Simulation summary

Q: What does r2SCAN give for a Zn atom (bonded to 4 O; 2.16 Å from the defect) at an O vacancy holding one H (charge -1; as H on metal; the missing O was bonded to 2 In and 1 Zn; nearest metals In at 1.6 Å, In at 1.8 Å, Zn at 2.2 Å, Zn at 2.6 Å and In at 3.4 Å) in InGaZnO4 in a low-density amorphous state at 5.24 g/cm³ (remark: not checked against measurements; a learned potential made the glass; metals trap two of the electrons, and in HSE06 such forms are almost never as stable as charge +1; without the cell's charged background, about 0.2 eV higher per unit of positive charge; with the core hole its sign may differ)?
A: The initial-state Zn 1s binding-energy shift (relative to its element's mean in the defect-free film) is -0.39 eV and the initial-state Zn 1s binding-energy shift (relative to the same atom without the defect) is -0.48 eV.